{"compound": "O-site F dopant in a-InGaZnO₄ (3 K/ps quench)", "system": "original O-site coordination: 1 Zn + 3 In at 1.98, 2.15, 2.17 and 2.19 Å, respectively", "method": "HISS", "remark": "a learned potential made the glass; not checked against measurements; one site in one model", "Fermi level, counted upwards from the conduction band minimum, at which the ion takes two electrons and parts into a neutral O vacancy and a distant ion (charge +1) [eV]": 0.58}
{"compound": "F on O's site in amorphous Ga-Zn oxide (Ga:Zn = 1:1)", "system": "at an O site originally bonded to Ga at 1.85 Å, Ga at 1.86 Å, Ga at 1.87 Å", "method": "DD-PBE0", "remark": "a learned potential made the glass; not checked against measurements; one site in one model", "Fermi level, counted upwards from the conduction band minimum, at which the ion takes two electrons and parts into a neutral O vacancy and a distant ion (charge +1) [eV]": -0.83}